Simulation summary

The reaction Si-Si + NH3 → Si-NH2 + H-Si of one molecule with one Si-Si bond in amorphous SiC:H with a hydrogen content of 42 at.% (simulation cell Si40C44H60) (at one 2.47 Å bond selected for low transition-state energy, attacked Si coordinated by 3 C and 1 Si, leaving Si by 3 C and 1 Si, its other bonds at 101°, 110° and 119° to the breaking bond) was studied in r²SCAN on r²SCAN+rVV10 geometries (remark: the same calculation in r2SCAN+rVV10 missed its lab check on reaction energies; the glass is a bond-switching model), where its reaction energy relative to the gas-phase molecule and the pristine glass (negative = exothermic) equals 0.36 eV.